Calculated properties

## orthorhombic NiPt2Ta (space group Pmmn)
optB86b-vdW results
near-Fermi-level density of states (DOS, window half-width ≈ 0.2 eV): 0.503 states/eV per atom

## hexagonal GaHf4AsN2 (space group P-6m2), (11-20) face, slab thickness = 8.2 Å
MVS results
near-Fermi-level density of states (DOS, window half-width ≈ 0.2 eV): 0.452 states/eV per atom

## orthorhombic In6Mg2Sr (space group Immm), (100) face, slab thickness = 4.4 Å
r2SCAN+SOC results
near-Fermi-level density of states (DOS, window half-width ≈ 0.2 eV): 0.299 states/eV per atom

## tetragonal IrHf2Si2 (space group P4/mbm), (100) face, slab thickness = 12.4 Å
DFT-LDA results
near-Fermi-level density of states (DOS, window half-width ≈ 0.2 eV): 0.356 states/eV per atom

## orthorhombic Sn2Al2La3 (space group Immm), (100) face, slab thickness = 4.4 Å
HSE06 hybrid DFT results
near-Fermi-level density of states (DOS, window half-width ≈ 0.2 eV): 0.959 states/eV per atom

## monoclinic Zn2Ca3Sr4 (space group C2/m), (010) face, slab thickness = 6.3 Å
r2SCAN meta-GGA results
near-Fermi-level density of states (DOS, window half-width ≈ 0.2 eV): 1.054 states/eV per atom

## orthorhombic PtLa2As (space group Cmcm), (001) face, slab thickness = 8.7 Å
r2SCAN meta-GGA results
near-Fermi-level density of states (DOS, window half-width ≈ 0.2 eV): 0.509 states/eV per atom

## TbIr2Ge2 (space group P4/nmm)
DFT (PBEsol) results
near-Fermi-level density of states (DOS, window half-width ≈ 0.2 eV): 1.811 states/eV per atom
DOS spin polarization near EF: -72.16 %
highest spin moment of any atom: 5.881 μ_B

## LaIr2GeSi (space group I4mm), (100) surface, 12.4 Å film
DFT (PBEsol) results
near-Fermi-level density of states (DOS, window half-width ≈ 0.2 eV): 0.466 states/eV per atom

## La3NTeSe (space group P21/m), (010) surface, 8.4 Å film
DFT (PBEsol) results
near-Fermi-level density of states (DOS, window half-width ≈ 0.2 eV): 0.785 states/eV per atom

## rhombohedral GaNi2Y (space group R-3m), (11-20) face, slab thickness = 12.3 Å
AM05 results
near-Fermi-level density of states (DOS, window half-width ≈ 0.2 eV): 0.718 states/eV per atom

## orthorhombic In2CuLa (space group Cmcm), (001) face, slab thickness = 10.9 Å
HSE06 hybrid DFT results
near-Fermi-level density of states (DOS, window half-width ≈ 0.2 eV): 0.538 states/eV per atom